The reaction Si-O + HF → Si-F + H-O of one molecule with one Si-O bond in amorphous SiO2 (mean over 3 typical bonds) was studied in PBE0-D3(BJ) on r2SCAN+rVV10 geometries (remark: the same calculation in r2SCAN+rVV10 missed its lab check on reaction energies; a learned potential made the glass), where its ΔE_rxn (vs. free molecule + empty glass, negative = favourable) equals 0.40 eV.

The reaction MoOCl4 → MoOCl3* + Cl* on clean (0001) facet of Co (simulation cell cross-section 0.84 nm²) was studied in optB88-vdW//r2SCAN+rVV10 (remark: not checked against measurements), where its ΔE_r for forming the adsorbed products from the non-interacting reactants, with the surface annealed equals -3.90 eV.